Simulation summary

Zr3ScAg4 (space group I4mm, no. 107) by DFT (r2SCAN) → volume 20.0 Å³/atom
CsRbLiRhBr6 (space group P3m1), -1.5% biaxial strain in the (11-20) plane by PET-OMAD-S (machine-learned potential) → energy relative to the unstrained cell 1.137 meV/atom, mean in-plane stress, positive in tension -0.415 GPa